r²SCAN+rVV10 run on HBr/GaN(10-10) (2.0 molecules nm⁻² adsorbed on the clean surface), 0.99 nm² cell finished: mean net atomic charge (Bader) of added Br with 1 Ga neighbours = -0.58 e, mean Br-Ga bond length for added Br bonded to 1 Ga = 2.327 Å
r²SCAN+rVV10 run on germanium (100)-(2×1) with a single hydrogen on each dimer atom, after 1.6 H per nm² are replaced by fluorine, 1.28 nm² cell finished: mean net atomic charge (Bader) of added F with 1 Ge neighbours = -0.72 e, mean F-Ge bond length for added F bonded to 1 Ge = 1.759 Å